Q: What does r2SCAN with HSE06 band edges give for the Li_Cd defect in orthorhombic CdBe₂Se₃ (#43) (remark: further charges may be stable)?
A: The zero phonon line (electron capture at charge 0) is 3.02 eV, the relaxation energy (electron capture at charge 0) is 0.50 eV, the mean phonon energy (electron capture at charge 0) is 37 meV, the lower bound on the Huang Rhys factor (electron capture at charge 0) is 13.3, the classical barrier to nonradiative capture (electron capture at charge 0) is 3.21 eV and the emission peak if radiative (electron capture at charge 0) is 2.53 eV.